{"formula": "ReTaSi", "sg": "Ima2, orthorhombic", "case": "+1.5% equibiaxial strain in (100)", "xc": "LAK", "density of states N(E) averaged over approximately EF ± 0.4 eV [states/eV per atom]": 0.398}